First-principles data

We ran r²SCAN-D4//ωB97X-D3(BJ) on dissociative electron attachment to gas-phase AuH producing Au⁻ and H (remark: not checked against measurements) and found that its thermochemical threshold Eth(0 K) is 0.96 eV.